ZrSiC2 (R3m), -0.8% [0001] uniaxial strain; GGA-PBEsol (remark: doubtful); mean high-frequency relative permittivity 14.61; direction-averaged n(0) 3.822
SbNbCl8 (C2/m); DFT-LDA; N(E) within ~0.2 eV of EF 0.267 states/eV per atom
InSn2 (P2); r²SCAN (remark: doubtful: it includes the strain energy of another functional's geometry); formation energy from the elements 0.09 eV/atom
CuAu-I ordered InGaAs2 (P-4m2); PET-OMAD-S (machine-learned potential); cell volume per atom 25.4 Å^3/atom
BAl2NP2 (P3m1); GGA-PBE (remark: without LO-TO splitting); highest phonon wavenumber at q = 0 (without LO–TO splitting) 859 cm^-1
Ta2Si (I4/mcm), +2% biaxial strain in the (100) plane; GGA-PBE; lowest q = 0 optical phonon frequency ν_opt (minus sign if imaginary) 93.00 cm^-1
Cr3MoAs4 (P2/m); MACE-MPA-0 (machine-learned potential) (remark: doubtful: it relaxed to a cell whose proportions differ from the given one's by over 8%); lowest q = 0 optical phonon frequency ν_opt (minus sign if imaginary) -84.10 cm^-1
Zn3InGaO6 (R3m), +1% [0001] uniaxial strain; GGA-PBE; cell volume per atom 12.4 Å^3/atom